When Hg0.3125Zn0.375Cd0.3125S0.375Se0.5Te0.125/Zn0.75Mg0.25S0.3125Se0.125Te0.5625 on InP(001) is calculated with HSE06+SOC, the conduction band lineup (Zn0.75Mg0.25S0.3125Se0.125Te0.5625 measured from Hg0.3125Zn0.375Cd0.3125S0.375Se0.5Te0.125) is 1.17 eV, the valence band lineup (Hg0.3125Zn0.375Cd0.3125S0.375Se0.5Te0.125 measured from Zn0.75Mg0.25S0.3125Se0.125Te0.5625) is -0.0711 eV, the calculated Eg(Hg0.3125Zn0.375Cd0.3125S0.375Se0.5Te0.125) is 1.03 eV and the calculated Eg(Zn0.75Mg0.25S0.3125Se0.125Te0.5625) is 2.13 eV.

We ran r2SCAN on HfTa2B2 (P4/mbm, no. 127) and found that its V/N is 13.1 A^3/atom.

When F-43m ZnS(111)A on P-3m1 Ge2Sb2Te5(0001), fit 2 is calculated with r2SCAN+rVV10, the interface separation energy is 0.325 J m⁻², the shortest nearest-neighbor distance across the interface is 3.07 Å and the interfacial dipole shift is 0.225 eV.

We ran r2SCAN+rVV10 on Pm-3m CsPbCl3(100) covered by Pnma SrHfO3(010) and found that its interface separation energy is 1.18 J m⁻², its shortest nearest-neighbor distance across the interface is 2.45 Å and its interfacial dipole shift is -0.517 eV.

We ran r2SCAN+rVV10 on R-3m CdCN2(01-12) covered by R-3c IrF3(01-12) and found that its interface separation energy is 1.48 J m⁻², its shortest nearest-neighbor distance across the interface is 2.04 Å and its interfacial dipole shift is 3.09 eV.

We ran r2SCAN+rVV10 on R-3m CuCrO2(11-20) covered by P63mc BeO(10-10) and found that its interface separation energy is 1.05 J m⁻², its shortest nearest-neighbor distance across the interface is 1.66 Å and its interfacial dipole shift is 0.106 eV.

We ran r2SCAN on Ga2Ti7O6 (C2/m, no. 12) and found that its V/N is 11.8 A^3/atom.

When Fm-3m AgCl(100) covered by Fm-3m YP(100) is calculated with r2SCAN+rVV10, the shortest nearest-neighbor distance across the interface is 2.46 Å and the interfacial dipole shift is -0.126 eV.

When an Y3Si5 contact on InAlP2(001) is calculated with r2SCAN, the γ_int is -0.322 J m⁻².

When I41/amd HfSiO4(100) covered by I41/amd YPO4(100) is calculated with r2SCAN+rVV10, the interface separation energy is 2.21 J m⁻², the shortest nearest-neighbor distance across the interface is 2.20 Å and the interfacial dipole shift is -0.474 eV.

We ran r2SCAN+rVV10 on Pbam Pb3O4(110) covered by P63mc CdBr2(0001) [4H polytype] and found that its interface separation energy is 0.218 J m⁻², its shortest nearest-neighbor distance across the interface is 3.18 Å and its interfacial dipole shift is 0.0201 eV.

We ran r2SCAN+rVV10 with HSE06 band edges on the Pm-3n V3Si(110)/Pm-3m SrTiO3(110) contact (remark: this method failed a lab check: a barrier's change between two metals on one substrate) and found that its Schottky barrier Φn is 0.0819 eV and its Schottky barrier Φp is 3.25 eV.